Calculated properties

BaSr3La2O6 [C2] by r²SCAN -> Ba–neighbour distance averaged over the 6 closest atoms 2.732 Å, Sr–neighbour distance averaged over the 6 closest atoms 2.608 Å
BaCa5As6 [Amm2] by r²SCAN -> Ba–neighbour distance averaged over the 6 closest atoms 3.185 Å
ordered Ba₀.₅Sr₀.₅Tl₂S₂ [P2/m, No. 10] by r2SCAN+rVV10 -> Ba–neighbour distance averaged over the 6 closest atoms 3.108 Å, Sr–neighbour distance averaged over the 6 closest atoms 3.015 Å
BaSrBi2O5 [Pnma] by r²SCAN -> Ba–neighbour distance averaged over the 6 closest atoms 2.736 Å
Ba4Sr2N3H3 [C2/m] by GGA-PBEsol -> Ba–neighbour distance averaged over the 6 closest atoms 2.796 Å, Sr–neighbour distance averaged over the 6 closest atoms 2.693 Å